Computed values

The band of the bend of OH bonded to Si (mixed with the Si-O stretch of OH bonded to Si; motion of the slab's own bonds; the lower in wavenumber of 2 such; one mode per cell) at the reacting site before the step O-SiMe3* + BCl3 → O-BCl2* + SiMe3Cl (earlier: SiMe3(NMe2) binds at O-H and loses NMe2 as HNMe2) on alpha-cristobalite SiO$_{2}$ (101) surface carrying 4.9 × 10¹⁴ single silanols/cm² (1.6 nm² cell) was studied in rev-vdW-DF2 (remark: such values missed their lab check in r2SCAN+rVV10), where its harmonic vibrational frequency equals 866 1/cm.